Calculated properties

[Pb(C<sub>3</sub>H<sub>4</sub>N<sub>2</sub>)(H<sub>2</sub>O)<sub>4</sub>]2+ cation in aqueous media, roughly square pyramidal, singlet, ligand bound by 1 ring N, protonated at ring N; ligand, in any protonation state: pyrazole / ωB97M-V/SMD//B3LYP-D4 with no outer waters / Pb–N(ring) Wiberg bond index: 0.36 / lowest Pb–OH2 Wiberg bond index: 0.14 / maximum Pb–OH₂ Wiberg bond index: 0.25